First-principles data

rev-vdW-DF2 predicts that a neutral H interstitial in MoSeTe [P-6m2] (24-atom cell, from the pure elements) has a ΔEf of 1.04 eV.
DFT-r2SCAN gives a neutral vacancy on the Ti sublattice in tetragonal Zn2TiO4 (28-atom supercell, referenced to the pure elements) a ΔEf of 14.53 eV.
MACE-MPA-0 (machine-learned potential) gives a neutral vacancy on the Al sublattice (4-fold site) in CaAl2CGe [P3m1, #156] (30-atom supercell, referenced to the pure elements) (remark: doubtful: it relaxed to a cell whose proportions differ from the given one's by over 8%) a ΔEf of 0.75 eV.
DFT-PBEsol predicts that the neutral Ta self-interstitial in Ta2O5 [Cmmm, #65] (28-site supercell, μ_Ta at the Ta-rich limit) has a ΔEf of 2.75 eV.
DFT-PBE gives a neutral vacancy on the S sublattice (site 6 of 6) in WMoS3Te [P3m1, #156] (48-atom supercell, referenced to the pure elements) (remark: doubtful: it includes the strain energy of another functional's geometry) a ΔEf of 2.93 eV.
PET-OMat-S (machine-learned potential) gives a neutral vacancy on the Te sublattice (site 3 of 3) in Mg2Zn4S3Te3 [P3m1, #156] (36-atom supercell, referenced to the pure elements) a ΔEf of 2.87 eV.
r²SCAN+SOC predicts that neutral Hf on the Ti site in Hf2ZrTi2N5 [C2/m, #12] (30-atom supercell, referenced to the pure elements) (remark: doubtful: it includes the strain energy of another functional's geometry) has a ΔEf of 0.03 eV.
PBE+D3(BJ) gives a neutral vacancy on the Al sublattice (site 4 of 4) in Al4TeSeS2 [P3m1, #156] (32-atom supercell, referenced to the pure elements) a ΔEf of 0.64 eV.